compound, case, functional, remark, result
Si(111):H (one H per top-layer Si), "reaction Si-H* + Si2Cl6 → Si-Si(SiCl3)Cl2* + HCl (ligand exchange on a hydrogen-ended surface; SiCl3 = trichlorosilyl), 1.15 nm² cell", r2SCAN+rVV10, -, change in the slab's outward dipole per supercell on going from the initial surface to the saddle point -0.36 e Å; TS partial charge on the reacting H atom (Hirshfeld partitioning) -0.03 e; TS partial charge on the reacting Cl atom (Hirshfeld partitioning) -0.13 e; change in outward dipole moment per cell from the pre-reaction to the post-reaction surface (any gaseous product removed) -0.26 e Å
amorphous SiO2 with 4.1 OH per nm², "etch step (*O)2SiF2 + MeOH(g) → (*O)SiF2(OCH3) + *OH (MeOH breaking the Si-O back bond; once the site has reacted with 1 HF), at the Si that starts bonded to F at 1.57, F at 1.58, O at 1.59 and O at 1.61 Å, whose 1.61 Å bond breaks, 1.45 nm² cell", r2SCAN+rVV10, "one patch of a glass that a learned potential made; one site of one small amorphous model; the surface is metastable, as it has a lower form", "Δμz per cell (surface with adsorbed products − initial surface, z pointing out of the surface) 0.08 e Å"